DFT results

Within DFT-r2SCAN, Ga_Al (next to 6 Al, 4 Co, 2 Ni and 2 Ru) in Ru2Co3NiAl6 in #47 (1 in 12) (remark: doubtful) is found to have a unit-cell edge length a of 2.949 Å, a unit cell dimension b of 5.767 Å, a c-axis lattice parameter of 8.572 Å, an average distance from the dopant site to its 14 nearest neighbors of 2.673 Å and a ΔV_atom/V_atom of 0.582 %.
Within DFT-r2SCAN, Sb_Ge in Cu2Sb-type manganese aluminum germanide in #129 (1 in 8) is found to have a unit-cell edge length a of 3.914 Å, a c-axis lattice parameter of 6.009 Å, an average distance from the dopant site to its 9 nearest neighbors of 2.757 Å and a ΔV_atom/V_atom of 3.444 %.
Within DFT-r2SCAN, B2 PdCu in #221 is found to have a unit-cell edge length a of 2.983 Å. Experimentally, it has a = 3.004 Å (CsCl type).
Zr_Hf in dihafnium sulfide (Hf2S) in #164 (1 in 18) was studied in DFT-r2SCAN, where its unit-cell edge length a equals 3.434 Å, its c-axis lattice parameter equals 5.689 Å, its average distance from the dopant site to its 3 nearest neighbors equals 2.601 Å and its ΔV_atom/V_atom equals 0.290 %.
Au3Ag2Zn2 in #12 was studied in DFT-r2SCAN, where its unit-cell edge length a equals 8.868 Å, its unit cell dimension b equals 4.103 Å, its c-axis lattice parameter equals 6.441 Å, its mass density equals 13.49 g/cm³, its mean nearest-neighbor separation equals 2.762 Å and its lattice parameter β (conventional cell) equals 100.1 deg.
K6Pt3GeC17N18 in #8 was studied in DFT-HSE06, where its unit-cell edge length a equals 15.48 Å, its unit cell dimension b equals 12.88 Å and its c-axis lattice parameter equals 10.30 Å.
CaMgAgGa in #216 was studied in DFT-r2SCAN, where its unit-cell edge length a equals 6.972 Å.
Within DFT-r2SCAN, SnGe2Si9 in #8 is found to have a unit-cell edge length a of 17.18 Å, a unit cell dimension b of 3.938 Å and a c-axis lattice parameter of 7.875 Å.
Within DFT-r2SCAN, Sb_Si in HP3-silicon disulfide (1 in 8) is found to have a unit-cell edge length a of 5.641 Å, a c-axis lattice parameter of 8.859 Å, an average distance from the dopant site to its 4 nearest neighbors of 2.501 Å and a ΔV_atom/V_atom of 5.064 %.
Within DFT-PBEsol, F substituting for B in NpB2C in R-3m (1 in 12) is found to have a unit-cell edge length a of 6.636 Å, a c-axis lattice parameter of 10.51 Å, an average distance from the dopant site to its nearest neighbor of 1.493 Å and a ΔV_atom/V_atom of 3.554 %.
Within DFT-r2SCAN, Bi_Zr in Zr3O in #167 (1 in 24) is found to have a unit-cell edge length a of 5.660 Å, a c-axis lattice parameter of 15.59 Å, an average distance from the dopant site to its 2 nearest neighbors of 2.749 Å and a ΔV_atom/V_atom of 0.769 %.
Within DFT-HSE06, Au_Mo (site 2 of 2) in alpha-nickel molybdate (1 in 4) is found to have a unit-cell edge length a of 9.309 Å, a unit cell dimension b of 8.748 Å, a c-axis lattice parameter of 7.671 Å, an average distance from the dopant site to its 4 nearest neighbors of 2.244 Å and a ΔV_atom/V_atom of -1.522 %.